DFT results

With r2SCAN+rVV10, we obtain for CuGaSnS4 (I-4) a magnetic moment per atom of 0.00 Bohr magnetons per atom.
Calculations on rhombohedral thallium antimony telluride (#166) with the study of doping limits (r2SCAN, against HSE06's band edges) yield a depth of the n-type pinning level below the bottom of the conduction band of 0.08 eV and an EF − EV at the p-type doping limit of -0.41 eV.